crystal  symmetry  case  functional  net magnetic moment μ [μB/atom]
orthorhombic FeIrNi<sub>2</sub>  Pmm2  at 6 GPa  GGA-PBE  1.08